DFT results

Within DFT (r2SCAN), SnSc3 [Pm-3m, no. 221] is found to have an electrons per atom (filled shells, Sc 3d) of 1.9, a band centre from the Fermi level (filled shells, Sc 3d) of -1.29 eV, an electrons per atom (filled shells, Sn 5s) of 1.4, a band centre from the Fermi level (filled shells, Sn 5s) of -7.94 eV, an electrons per atom (filled shells, Sn 5p) of 3.5 and a band centre from the Fermi level (filled shells, Sn 5p) of -2.64 eV.
CuRuZr4 [Cmmm, no. 65] was studied in DFT (r2SCAN), where its electrons per atom (filled shells, Zr 4d) equals 3.1, its band centre from the Fermi level (filled shells, Zr 4d) equals -1.68 eV, its electrons per atom (filled shells, Ru 4d) equals 7.4, its band centre from the Fermi level (filled shells, Ru 4d) equals -2.47 eV, its electrons per atom (filled shells, Cu 3d) equals 9.7 and its band centre from the Fermi level (filled shells, Cu 3d) equals -3.43 eV.
Within DFT (r2SCAN), LaYAgAu [F-43m] is found to have an electrons per atom (filled shells, La 5d) of 2.5, a band centre from the Fermi level (filled shells, La 5d) of -2.22 eV, an electrons per atom (filled shells, La 4f) of 0.2, a band centre from the Fermi level (filled shells, La 4f) of -2.03 eV, an electrons per atom (filled shells, Y 4d) of 1.9 and a band centre from the Fermi level (filled shells, Y 4d) of -2.13 eV.
Mn4ScGe6 [I-42m, no. 121] was studied in DFT (r2SCAN), where its electrons per atom (filled shells, Sc 3d) equals 1.8, its band centre from the Fermi level (filled shells, Sc 3d) equals -1.95 eV, its electrons per atom (filled shells, Mn 3d) equals 5.9, its band centre from the Fermi level (filled shells, Mn 3d) equals -2.21 eV, its electrons per atom (filled shells, Ge 4s) equals 1.5 and its band centre from the Fermi level (filled shells, Ge 4s) equals -8.70 eV.
Within DFT (r2SCAN), Na2SnC4O8 [C2/c, no. 15] is found to have an electrons per atom (filled shells, O 2p) of 4.7 and a band centre from the valence band top (filled shells, O 2p) of -3.86 eV.
Within DFT (r2SCAN), Ga3Au2PtMg3 [P-62m, no. 189] is found to have an electrons per atom (filled shells, Pt 5d) of 9.0, a band centre from the Fermi level (filled shells, Pt 5d) of -3.97 eV, an electrons per atom (filled shells, Au 5d) of 9.7, a band centre from the Fermi level (filled shells, Au 5d) of -5.35 eV, an electrons per atom (filled shells, Ga 4s) of 1.4 and a band centre from the Fermi level (filled shells, Ga 4s) of -6.45 eV.
Within r2SCAN+U, In2NiBiO6 [R3, no. 146] is found to have an electrons per atom (filled shells, In 5s) of 0.6, a band centre from the Fermi level (filled shells, In 5s) of -5.89 eV, an electrons per atom (filled shells, In 5p) of 0.7, a band centre from the Fermi level (filled shells, In 5p) of -4.26 eV, an electrons per atom (filled shells, O 2p) of 5.0 and a band centre from the Fermi level (filled shells, O 2p) of -3.37 eV.
Ga3Rh4ScLa2 [P-4m2, no. 115] was studied in DFT (r2SCAN), where its electrons per atom (filled shells, Rh 4d) equals 8.4, its band centre from the Fermi level (filled shells, Rh 4d) equals -2.50 eV, its electrons per atom (filled shells, Ga 4s) equals 1.2, its band centre from the Fermi level (filled shells, Ga 4s) equals -6.87 eV, its electrons per atom (filled shells, Ga 4p) equals 2.1 and its band centre from the Fermi level (filled shells, Ga 4p) equals -2.73 eV.